## orthorhombic TlCuBeSe<sub>2</sub> in No. 66
r²SCAN+rVV10 results
density: 7.10 g/cm³
energy above competing phases: 44 meV/atom
cohesive energy: 3.68 eV/atom

## orthorhombic Rb<sub>2</sub>Sn<sub>2</sub>O<sub>3</sub> in No. 51
HSE06 results
calculated least direct gap: 2.25 eV

## Heusler Rh2CuSn in Fm-3m, (111) surface
PBE results
surface energy: 1.76 J/m²

## AlAs–40% GaAs solid solution with 10^18.43 cm⁻³ Be doping, grown at 500 °C (anion share 0.8)
VASP (PBEsol) results
log10 of the holes per cm³: 18.27
supersaturation: -0.467 eV